Calculated properties

r²SCAN+rVV10 predicts that the band of the O-H stretch of weakly hydrogen-bonded OH bonded to Si (the higher in wavenumber of 2 such; 2 modes per cell) at the reacting site before the step O-H* + HfCp2Me2 → O-Hf(C5H5)2Me* + CH4 on α-cristobalite SiO$_2$(101) surface with 4.9 single silanol groups per nm² (cell covering 1.6 square nanometres) (remark: such values missed their lab check in r2SCAN+rVV10) has an intensity-weighted average harmonic wavenumber of 3773 1/cm and a harmonic vibrational frequency upon H-to-D isotopic substitution of 2748 1/cm.